Computed values

CaV4O9 (P4/n) by r2SCAN+U -> G-modulus 47 GPa, modulus of elasticity in tension 113 GPa
Zr5Se4 (I4/m) by r²SCAN -> magnetic moment per atom 0.00 μB per atom